Simulation summary

CH3C(CH3)NH(ads) on Ni2Al3(10-11) with Al termination by detailed balance with unit sticking on RPBE//rev-vdW-DF2 (remark: the same calculation in rev-vdW-DF2 missed its lab check on binding energies) → log10 of the desorption rate constant in s⁻¹ (200 °C) 4.7, log10 of the desorption rate constant in s⁻¹ (300 °C) 7.1, log10 of the desorption rate constant in s⁻¹ (400 °C) 8.8
Al(C2H5)Cl2 adsorbed on Al/Ru-terminated RuAl(110) by detailed balance with unit sticking on r²SCAN+rVV10//rev-vdW-DF2 (remark: the same calculation in rev-vdW-DF2 missed its lab check on binding energies; the slab's lower magnetic state isn't used) → log10 of the desorption rate constant in s⁻¹ (200 °C) -10.1, log10 of the desorption rate constant in s⁻¹ (300 °C) -5.2, log10 of the desorption rate constant in s⁻¹ (400 °C) -1.8
C2H4(ads) on NiAl(100) with Al termination by detailed balance with unit sticking on optB88-vdW//rev-vdW-DF2 (remark: the same calculation in rev-vdW-DF2 missed its lab check on binding energies) → log10 of the desorption rate constant in s⁻¹ (200 °C) -2.9, log10 of the desorption rate constant in s⁻¹ (300 °C) 0.5, log10 of the desorption rate constant in s⁻¹ (400 °C) 2.8
HCHO adsorbed on the Rh (100) facet by detailed balance with unit sticking on optB88-vdW//rev-vdW-DF2 (remark: the same calculation in rev-vdW-DF2 missed its lab check on binding energies) → log10 of the desorption rate constant in s⁻¹ (200 °C) 2.3, log10 of the desorption rate constant in s⁻¹ (300 °C) 4.9, log10 of the desorption rate constant in s⁻¹ (400 °C) 6.7
CH3Br(ads) on HfSi(210) (Si-term., b < c < a) by detailed balance with unit sticking on RPBE//rev-vdW-DF2 (remark: the same calculation in rev-vdW-DF2 missed its lab check on binding energies) → log10 of the desorption rate constant in s⁻¹ (200 °C) 12.5, log10 of the desorption rate constant in s⁻¹ (300 °C) 12.9, log10 of the desorption rate constant in s⁻¹ (400 °C) 13.1
Al(Me-amd)(C2H5)2 adsorbed on Al/Cu-terminated θ-CuAl2(101), Me-amd: N,N'-dimethylacetamidinate by detailed balance with unit sticking on rev-vdW-DF2 (remark: this method missed its lab check on binding energies) → log10 of the desorption rate constant in s⁻¹ (200 °C) 5.0, log10 of the desorption rate constant in s⁻¹ (300 °C) 7.6, log10 of the desorption rate constant in s⁻¹ (400 °C) 9.4
MoOBr4 adsorbed on Si-terminated Mo5Si3(110) by detailed balance with unit sticking on rev-vdW-DF2 (remark: this method missed its lab check on binding energies) → log10 of the desorption rate constant in s⁻¹ (200 °C) -21.9, log10 of the desorption rate constant in s⁻¹ (300 °C) -14.9, log10 of the desorption rate constant in s⁻¹ (400 °C) -10.0
HCN adsorbed on Pt(111) by detailed balance with unit sticking on RPBE//rev-vdW-DF2 (remark: the same calculation in rev-vdW-DF2 missed its lab check on binding energies) → log10 of the desorption rate constant in s⁻¹ (200 °C) 12.1, log10 of the desorption rate constant in s⁻¹ (300 °C) 12.8, log10 of the desorption rate constant in s⁻¹ (400 °C) 13.3
Ti(C6H6)2 adsorbed on Si/Ti-terminated C54-TiSi2(131) (axes a < b < c) by detailed balance with unit sticking on rev-vdW-DF2 (remark: this method missed its lab check on binding energies) → log10 of the desorption rate constant in s⁻¹ (200 °C) 2.4, log10 of the desorption rate constant in s⁻¹ (300 °C) 4.8, log10 of the desorption rate constant in s⁻¹ (400 °C) 6.5
Al(CH3)BrCl/D0_23-ZrAl3(110) (Al-terminated) by detailed balance with unit sticking on rev-vdW-DF2 (remark: this method missed its lab check on binding energies) → log10 of the desorption rate constant in s⁻¹ (200 °C) -3.1, log10 of the desorption rate constant in s⁻¹ (300 °C) 0.4, log10 of the desorption rate constant in s⁻¹ (400 °C) 2.8
adsorbed Ir(hfac)(CO)2 on the Ir(100) slab, hfac: hexafluoroacetylacetonate by detailed balance with unit sticking on RPBE//rev-vdW-DF2 (remark: the same calculation in rev-vdW-DF2 missed its lab check on binding energies) → log10 of the desorption rate constant in s⁻¹ (200 °C) 8.5, log10 of the desorption rate constant in s⁻¹ (300 °C) 10.3, log10 of the desorption rate constant in s⁻¹ (400 °C) 11.5
NO adsorbed on the Al/Cu-terminated (001) surface of η2-CuAl, indexed with b < c < a by detailed balance with unit sticking on optB88-vdW//rev-vdW-DF2 (remark: the same calculation in rev-vdW-DF2 missed its lab check on binding energies) → log10 of the desorption rate constant in s⁻¹ (200 °C) -12.2, log10 of the desorption rate constant in s⁻¹ (300 °C) -7.1, log10 of the desorption rate constant in s⁻¹ (400 °C) -3.6
HI adsorbed on the Si/Ti termination of Ti5Si3(0001) by detailed balance with unit sticking on rev-vdW-DF2 (remark: this method missed its lab check on binding energies; the program warned about an electronic state; some starts fell apart, so it may be short-lived) → log10 of the desorption rate constant in s⁻¹ (200 °C) 6.2, log10 of the desorption rate constant in s⁻¹ (300 °C) 7.7, log10 of the desorption rate constant in s⁻¹ (400 °C) 8.7
SiFI3 adsorbed on Si-terminated ZrSi2(021) (axes c < a < b) by detailed balance with unit sticking on rev-vdW-DF2 (remark: this method missed its lab check on binding energies; some starts fell apart, so it may be short-lived) → log10 of the desorption rate constant in s⁻¹ (200 °C) 8.8, log10 of the desorption rate constant in s⁻¹ (300 °C) 10.1, log10 of the desorption rate constant in s⁻¹ (400 °C) 11.1
adsorbed CH2CCHCCH on Sc–Si-terminated ScSi(010) (lattice constants ordered c < a < b) by detailed balance with unit sticking on RPBE//rev-vdW-DF2 (remark: the same calculation in rev-vdW-DF2 missed its lab check on binding energies) → log10 of the desorption rate constant in s⁻¹ (200 °C) -4.8, log10 of the desorption rate constant in s⁻¹ (300 °C) -0.6, log10 of the desorption rate constant in s⁻¹ (400 °C) 2.4
Ir(C2H4)2Cp adsorbed on Si-terminated IrSi(011) (axes b < a < c) by detailed balance with unit sticking on rev-vdW-DF2 (remark: this method missed its lab check on binding energies) → log10 of the desorption rate constant in s⁻¹ (200 °C) 1.2, log10 of the desorption rate constant in s⁻¹ (300 °C) 4.5, log10 of the desorption rate constant in s⁻¹ (400 °C) 6.7